Simulation summary

1. CoRu<sub>4</sub>Al<sub>5</sub> in P4/mmm, tetragonal: r²SCAN largest spin moment within a sphere 0.73 μB
2. TaVCo in Amm2, orthorhombic: r²SCAN largest spin moment within a sphere 1.41 μB, best other order less best altermagnet -27 meV per magnetic atom
3. CsAgPuTe<sub>3</sub> in Cmcm, orthorhombic: r2SCAN+rVV10 largest spin moment within a sphere 4.58 μB, best other order less best altermagnet -10 meV per magnetic atom
4. HfMnIn<sub>5</sub> in P4/mmm, tetragonal: r²SCAN largest spin moment within a sphere 3.51 μB
5. Zr<sub>4</sub>NiZn<sub>3</sub> in P4/mmm, tetragonal: r²SCAN largest spin moment within a sphere 0.53 μB
6. FeRh<sub>6</sub>Ga in C2/m, monoclinic: r²SCAN largest spin moment within a sphere 3.36 μB
7. Fe<sub>5</sub>Al<sub>3</sub>B<sub>2</sub> in P4/mbm, tetragonal: r²SCAN largest spin moment within a sphere 1.86 μB, best other order less best altermagnet -94 meV per magnetic atom
8. LaFeGaAl2 in P4/mmm: r²SCAN largest spin moment within a sphere 1.33 μB